famatinite Cu3S4Sb, tin dopant on a sulfur site (Sn_{S}), Sn doping level: 25%
functional: v2-sregTM
D(E) averaged from about 0.4 eV below to about 0.4 eV above E_F: 0.355 states/eV per atom

AlN3Sc4 [P6_3/mmc, hexagonal], silicon dopant on an aluminum site (Si_{Al}), Si doping level: 16.7%
functional: r²SCAN+rVV10
D(E) averaged from about 0.4 eV below to about 0.4 eV above E_F: 0.226 states/eV per atom

Al3IrTi2 [P6_3/mmc, hexagonal], neutral iridium-on-titanium antisite (Ir_{Ti}), 36-atom supercell
functional: SOGGA
D(E) averaged from about 0.4 eV below to about 0.4 eV above E_F: 0.828 states/eV per atom
total spin magnetic moment of the cell: 0.006 Bohr magnetons
largest local spin magnetic moment μ_spin: 0.001 Bohr magnetons

Ba2CuO3 [Immm, orthorhombic], fluorine dopant on an oxygen site (F_{O}) (next to 2 Cu), 1 out of 15
functional: DFT (LDA)
D(E) averaged from about 0.4 eV below to about 0.4 eV above E_F: 0.108 states/eV per atom

LaMg9Y2 [C2/m, monoclinic], neutral vacancy on the magnesium sublattice (V_{Mg}) (site 2 of 3), 36-atom supercell
functional: optB88-vdW
D(E) averaged from about 0.4 eV below to about 0.4 eV above E_F: 0.871 states/eV per atom

BaCu2Si [R-3m, rhombohedral], neutral vacancy on the silicon sublattice (V_{Si}), 32-atom supercell
functional: vdW-DF-cx
D(E) averaged from about 0.4 eV below to about 0.4 eV above E_F: 0.477 states/eV per atom

Ba3ScPb2O9 [P-3m1], Cd substituting for Pb, 1 in 4
functional: MS0
D(E) averaged from about 0.4 eV below to about 0.4 eV above E_F: 0.640 states/eV per atom

cubic zirconium nitride
functional: DFT-PBEsol
D(E) averaged from about 0.4 eV below to about 0.4 eV above E_F: 0.322 states/eV per atom

Ru9Ir7 [P3m1], Ag substituting for Ru (site 1 of 9), 3.7% Ag
functional: DFT-PBEsol
D(E) averaged from about 0.4 eV below to about 0.4 eV above E_F: 0.933 states/eV per atom

ordered Hf0.25Zr0.75Bi [Pmmn, orthorhombic], tantalum dopant on a hafnium site (Ta_{Hf}), 1 out of 4
functional: optB88-vdW
D(E) averaged from about 0.4 eV below to about 0.4 eV above E_F: 0.602 states/eV per atom

GaMg5Sn [P4/mmm, tetragonal], silicon dopant on a gallium site (Si_{Ga}), 1 out of 8
functional: AM05
remark: doubtful
D(E) averaged from about 0.4 eV below to about 0.4 eV above E_F: 0.288 states/eV per atom

Co5Cu2 [P3m1, trigonal], nickel dopant on a cobalt site (Ni_{Co}) (site 5 of 10), Ni doping level: 3.33%
functional: DFT-PBEsol
D(E) averaged from about 0.4 eV below to about 0.4 eV above E_F: 0.857 states/eV per atom
spin polarization ratio near the Fermi energy: -50.95 %
total spin magnetic moment of the cell: 46.24 Bohr magnetons
largest local spin magnetic moment μ_spin: 1.648 Bohr magnetons

Hf6GeAs2 [P31m], neutral As vacancy, 27-atom cell
functional: DFT-r2SCAN
D(E) averaged from about 0.4 eV below to about 0.4 eV above E_F: 0.484 states/eV per atom

Bi2RuSc6 [P-62m, hexagonal]
functional: r²SCAN+SOC
D(E) averaged from about 0.4 eV below to about 0.4 eV above E_F: 0.931 states/eV per atom

NbS6Se2W3 [P3m1, trigonal], chlorine dopant on a selenium site (Cl_{Se}) (site 2 of 2), 1 out of 8
functional: rVV10
D(E) averaged from about 0.4 eV below to about 0.4 eV above E_F: 0.307 states/eV per atom

tetragonal Ba2CaO6Re, technetium dopant on a rhenium site (Tc_{Re}), 1 out of 4
functional: DFT-r2SCAN
remark: doubtful
D(E) averaged from about 0.4 eV below to about 0.4 eV above E_F: 0.461 states/eV per atom

BaPt2Zn2 [I4/mmm], neutral H interstitial, 25-atom cell
functional: HSE03
D(E) averaged from about 0.4 eV below to about 0.4 eV above E_F: 0.296 states/eV per atom

CaLa9Y2 [P4/mmm, tetragonal]
functional: TM
D(E) averaged from about 0.4 eV below to about 0.4 eV above E_F: 1.575 states/eV per atom

Ni3Ti-type Pt3Zr, tantalum dopant on a zirconium site (Ta_{Zr}) (site 2 of 2), 1 out of 8
functional: DFT-r2SCAN
D(E) averaged from about 0.4 eV below to about 0.4 eV above E_F: 0.236 states/eV per atom

HfNiRuSc [F-43m, cubic], gold dopant on a ruthenium site (Au_{Ru}), 1 out of 8
functional: DFT-PBEsol
D(E) averaged from about 0.4 eV below to about 0.4 eV above E_F: 0.703 states/eV per atom

PdScY [P31m, trigonal], tantalum dopant on a scandium site (Ta_{Sc}), 1 out of 9
functional: HISS
D(E) averaged from about 0.4 eV below to about 0.4 eV above E_F: 0.723 states/eV per atom

MgCo2P2 [I4/mmm], Pd substituting for Co, 1 in 10
functional: DFT-r2SCAN
D(E) averaged from about 0.4 eV below to about 0.4 eV above E_F: 0.556 states/eV per atom

Ni3Al8 [C2/m], Cu substituting for Ni (next to 12 Al), 1 in 9
functional: DFT-PBEsol
D(E) averaged from about 0.4 eV below to about 0.4 eV above E_F: 0.464 states/eV per atom

TiRu2IrCo4 [C2/m]
functional: DFT-HSE06
D(E) averaged from about 0.4 eV below to about 0.4 eV above E_F: 0.679 states/eV per atom